First-principles data

At the r²SCAN level, a neutral Cu-on-Al antisite in PtNi2CuAl4 [Pmmm] (32-atom cell) shows an average outward displacement of the defect's nearest neighbors of -0.001 Å and a maximum change in position of a host atom of 0.085 Å.

At the GGA-PBEsol level, ZnBeS2 [Pmn21] shows a bulk modulus B of 87 GPa.